DFT results

| crystal | case | functional | remark | result |
|---|---|---|---|---|
| methylated amorphous SiO₂ with 2.8 × 10¹⁴ Si-CH₃/cm² and 1.4 × 10¹⁴ OH/cm² (SiOCH model) | reaction [C4H12NSi]* + Ru(C6H6)(chd) → [C4H12NSi]Ru(C6H6)* + chd (Ru(C6H6)(chd) = (benzene)(1,3-cyclohexadiene)ruthenium) at a full inhibitor layer of bis(dimethylamino)dimethylsilane (bound by SiMe2(NMe2)2 + H* → SiC4H12N* + C2H7N; 0.7 per nm²), supercell area 1.45 nm², p_gas = 10 Pa | transition-state theory on rev-vdW-DF2//r2SCAN+rVV10 | not checked against measurements; from a constrained structure, not a true saddle; one patch of a glass that a learned potential made; the products lie above the transition state; the slab may have a lower form; with estimated vibrations | log10 k_fwd (k_fwd in s⁻¹, adsorbed reactant) at 250 °C -11.0 |
| non-crystalline Al₂O₃ with 7.2 surface OH groups per square nanometer | reaction Mo(cht)(CO)3 → Mo(cht)(CO)2* + CO (Mo(cht)(CO)3 = tricarbonyl(cycloheptatriene)molybdenum) at a full inhibitor layer of bis(dimethylamino)dimethylsilane (bound by SiMe2(NMe2)2 + H* → SiC4H12N* + C2H7N; 1.8 per nm²), supercell area 1.11 nm², p_gas = 10 Pa | transition-state theory on optB88-vdW//r2SCAN+rVV10 | not checked against measurements; from a constrained structure, not a true saddle; one patch of a glass that a learned potential made; the constraint may raise the top; the slab has a lower form; with estimated vibrations | log10 k_fwd (k_fwd in s⁻¹, adsorbed reactant) at 250 °C -11.7 |
| bare W(110) | reaction [C2H3O2]* + Mo(NMe2)4 → NMe2* + [C2H3O2]Mo(NMe2)3* (Mo(NMe2)4 = tetrakis(dimethylamido)molybdenum) at a full inhibitor layer of acetic acid (bound by AcOH → C2H3O2* + ½ H2; 7.4 per nm²), less one molecule per cell,, 1.48 nm² cell, gas at 10 Pa | transition-state theory on optB88-vdW//r2SCAN+rVV10 | not checked against measurements; a structure isn't fully relaxed; from a constrained structure, not a true saddle; with estimated vibrations | log10 k_fwd (k_fwd in s⁻¹, adsorbed reactant) at 250 °C -54.6 |
| amorphous Si3N4 with 4.3 NH2 and 4.3 NH per nm² | reaction Ru(tmm)(CO)3 → Ru(tmm)(CO)2* + CO (Ru(tmm)(CO)3 = tricarbonyl(trimethylenemethane)ruthenium) at a full inhibitor layer of butyltrihydroxysilane (bound by Si(nBu)(OH)3 + NH2* → SiC4H11O3* + NH3; 3.4 per nm²), 1.16 nm² cell, gas at 10 Pa | transition-state theory on HSE06-D3(BJ)//r2SCAN+rVV10 | not checked against measurements; from a constrained structure, not a true saddle; its edge-sharing tetrahedra may be unusually reactive; one patch of a glass that a learned potential made; the slab has a lower form; with estimated vibrations | log10 k_fwd (k_fwd in s⁻¹, adsorbed reactant) at 250 °C -29.8 |
| clean Ru(0001) | reaction Ru(chd)(CO)3 → C9H7O3Ru* + H* (by C-H scission; Ru(chd)(CO)3 = tricarbonyl(1,3-cyclohexadiene)ruthenium), supercell area 1.01 nm², p_gas = 10 Pa | transition-state theory on optB88-vdW//r2SCAN+rVV10 | r2SCAN+rVV10 missed its lab check on sticking probabilities; a lower path may exist; with estimated vibrations | log10 k_fwd (k_fwd in s⁻¹, adsorbed reactant) at 250 °C 2.5 |
| clean Cu(111) | reaction Si(nPr)(OMe)3 → Si(nPr)(OMe)2* + OMe* (Si(nPr)(OMe)3 = trimethoxy(propyl)silane), supercell area 1.48 nm², p_gas = 10 Pa | transition-state theory on rev-vdW-DF2//r2SCAN+rVV10 | this method missed its lab check on sticking probabilities | log10 k_fwd (k_fwd in s⁻¹, adsorbed reactant) at 250 °C 1.0 |
| clean Mo(110) | reaction Mo(NMe2)4 → Mo(NMe2)3* + NMe2* (Mo(NMe2)4 = tetrakis(dimethylamido)molybdenum) at a full inhibitor layer of aniline (bound by aniline → C6H6N* + ½ H2; 2.6 per nm²), supercell area 1.54 nm², p_gas = 10 Pa | transition-state theory on rev-vdW-DF2//r2SCAN+rVV10 | not checked against measurements; a structure isn't fully relaxed; from a constrained structure, not a true saddle; with estimated vibrations | log10 k_fwd (k_fwd in s⁻¹, adsorbed reactant) at 250 °C -30.9 |
| non-crystalline HfO₂ with 6.7 surface OH groups per square nanometer | reaction C4H12NSi* + H2O → C4H13NOSi + H* at a full inhibitor layer of bis(dimethylamino)dimethylsilane (bound by SiMe2(NMe2)2 + H* → SiC4H12N* + C2H7N; 1.7 per nm²), supercell area 1.19 nm², p_gas = 10 Pa | transition-state theory on rev-vdW-DF2//r2SCAN+rVV10 | r2SCAN+rVV10 missed its lab check on layers' densities and losses; one patch of a glass that a learned potential made; the saddle covers only part of the step; with estimated vibrations | log10 k_fwd (k_fwd in s⁻¹, adsorbed reactant) at 250 °C -2.1 |
| bare TiN(100) | reaction [C6H5N]H* + Ru(EtCp)(dmpd) → [C6H5N]Ru(EtCp)* + Hdmpd (Ru(EtCp)(dmpd) = (2,4-dimethylpentadienyl)(ethylcyclopentadienyl)ruthenium) at a full inhibitor layer of aniline (bound by aniline → C6H6N* + ½ H2; 4.5 per nm²), less one molecule per cell,, 1.78 nm² cell, gas at 10 Pa | transition-state theory on optB88-vdW//r2SCAN+rVV10 | not checked against measurements; from a constrained structure, not a true saddle; its electronic state is in doubt; with estimated vibrations | log10 k_fwd (k_fwd in s⁻¹, adsorbed reactant) at 250 °C -31.7 |
| amorphous TiO2 with 4.1 OH per nm² | reaction MoCl5 → MoCl4* + Cl* at a full inhibitor layer of bis(dimethylamino)dimethylsilane (bound by SiMe2(NMe2)2 + H* → SiC4H12N* + C2H7N; 2.0 per nm²), less one molecule per cell,, 1.46 nm² cell, gas at 10 Pa | transition-state theory on rev-vdW-DF2//r2SCAN+rVV10 | not checked against measurements; from a constrained structure, not a true saddle; one patch of a glass that a learned potential made; with estimated vibrations | log10 k_fwd (k_fwd in s⁻¹, adsorbed reactant) at 400 °C 8.9 |